Calculated properties

Within r²SCAN, Ru1 Si1 Y1 (Pnma) is found to have an a-axis resistivity at 300 K of 150 μΩ-cm, a 300 K resistivity in the b direction of 45 μΩ-cm and a resistivity parallel to c at 300 K of 75 μΩ-cm.

HfS2 (R-3m) was studied in HSE, where its high-frequency relative permittivity equals 6.65, its n equals 2.58, its birefringence Δn equals 0.736, its reflectivity below the band gap equals 0.195 and its electronic part of the polarisability (α_el) equals 10.7 Å³ per formula unit. In experiments on HfS2 (CdI2 type, P-3m1), the electronic permittivity is 6.2 (in the basal plane, 298 K, infrared reflectance). In experiments on HfS2 (P-3m1), the refractive index is 2.49.